Simulation summary

Calculations on Co2 Pd1 Y2 (space group I4/mmm, No. 139) with r²SCAN yield a magnetization M of 0.00 Bohr magnetons per atom.

With r²SCAN, we obtain for Al1 Gd1 O2 (space group Pmn2_1, No. 31) (remark: the magnetic order is undecided) a magnetization M of 0.17 Bohr magnetons per atom.

Calculations on ordered Ga0.5Al1.5O3 (space group P-1, No. 2) with r2SCAN+rVV10 yield a magnetization M of 0.00 Bohr magnetons per atom.

With r²SCAN, we obtain for B1 Mn2 Pd2 (space group P4/mmm, No. 123) a magnetization M of 0.00 Bohr magnetons per atom.